Simulation summary

Q: What does SevenNet-l3i5 (machine-learned potential) give for rhombohedral ordered Ga0.8Al0.2N [R-3m, no. 166]?
A: The lowest optical phonon frequency at Γ (imaginary shown as negative) is 71.64 cm-1.

Q: What does PET-OMat-S (machine-learned potential) give for monoclinic ordered SrGa1.5Al2.5 [P2, no. 3]?
A: The lowest optical phonon frequency at Γ (imaginary shown as negative) is 52.17 cm-1.

Task: estimate the GGA-PBE result for ScGaN2 [P3m1] (on the lattice of InGaN2).
Answer: lowest optical phonon frequency at Γ (imaginary shown as negative) 138.3 cm-1

Task: estimate the Stillinger-Weber (force field) result for tetragonal ordered CdSe0.5S0.5 [P-4m2, no. 115] (+2% strain along [100], no Poisson relaxation).
Answer: lowest optical phonon frequency at Γ (imaginary shown as negative) 115.9 cm-1